Simulation summary

Formula & Symmetry & System & Method & Remark & log10 of the diffusion coefficient in m²/s at 100 °C & log10 of the diffusion coefficient in m²/s at 400 °C & log10 of the diffusion coefficient in m²/s at 800 °C & Apparent activation energy of the diffusion coefficient at 400 °C [eV] & Base-10 logarithm of the Arrhenius prefactor for diffusion in m²/s at 400 °C \\
\hline
TiAlN$_2$ & I4$_1$/amd & interstitial boron (B$_{i}$) diffusion, B kicks out N and occupies its site during migration, slowest axis ∥ [001] & PBEsol + harmonic transition-state theory on rescaled r²SCAN geometries and vibrations & not checked against measurements; most of the impurity would be trapped at vacancies, so a measured diffusivity would be lower & -21.4 & -14.9 & -11.8 & 1.09 & -6.7 \\
dititanium nitride & P4$_2$/mnm & interstitial boron (B$_{i}$) diffusion, fastest direction: [001] & r²SCAN+rVV10 + harmonic transition-state theory on rescaled r²SCAN geometries and vibrations & not checked against measurements; one saddle of the network is mostly a move of host atoms, with an assumed prefactor & -13.8 & -10.9 & -9.5 & 0.48 & -7.3 \\
CoAl & Pm-3m & Ar migration by the interstitial mechanism & PBEsol + harmonic transition-state theory on rescaled r²SCAN geometries and vibrations & not checked against measurements; run without spin, though r2SCAN would give the crystal moments; the small cell strains the interstitial, raising its energy; the small cell strains the saddle, raising its energy; most of the impurity would be trapped at vacancies, so a measured diffusivity would be lower & -10.5 & -8.9 & -8.3 & 0.25 & -7.1 \\
Ti$_2$AlC & P6$_3$/mmc & interstitial argon (Ar$_{i}$) diffusion, Ar kicks out Al and occupies its site during migration, slowest axis ∥ [001] & PBEsol + harmonic transition-state theory on rescaled r²SCAN geometries and vibrations & not checked against measurements; one hop wasn't confirmed by a DFT saddle, so a barrier may be higher; a lower path may have been missed; most of the impurity would be trapped at vacancies, so a measured diffusivity would be lower & -82.8 & -48.2 & -32.2 & 5.74 & -5.2 \\
Ta4N5 & I4/m & O migration by the interstitial mechanism, in the slowest direction, within the (001) plane & r²SCAN + harmonic transition-state theory & not checked against measurements; most of the impurity would be trapped at vacancies, so a measured diffusivity would be lower & -39.7 & -24.8 & -17.9 & 2.47 & -6.3 \\
zirconium & P6$_3$/mmc & interstitial boron (B$_{i}$) diffusion, highest-D direction, (001) in-plane & RPBE + harmonic transition-state theory on rescaled r²SCAN geometries and vibrations & the same calculation in r2SCAN missed its lab check on diffusivities & -25.3 & -16.5 & -12.5 & 1.46 & -5.6 \\
zirconium mononitride & Fm$\bar{3}$m & interstitial oxygen (O$_{i}$) diffusion & r²SCAN + harmonic transition-state theory & not checked against measurements; most of the impurity would be trapped at vacancies, so a measured diffusivity would be lower & -37.6 & -23.4 & -16.8 & 2.36 & -5.7 \\
niobium trialuminide & I4/mmm & interstitial chlorine (Cl$_{i}$) diffusion, highest-D direction, (001) in-plane & r²SCAN + harmonic transition-state theory & not checked against measurements; most of the impurity would be trapped at vacancies, so a measured diffusivity would be lower & -16.2 & -12.0 & -10.1 & 0.69 & -6.9 \\